First-principles data

orthorhombic CNaNpO5 [Pmn21], neutral O vacancy defect (site 3 of 4), 32-atom simulation cell, with respect to the elemental phases by PBEsol -> defect formation energy 5.13 eV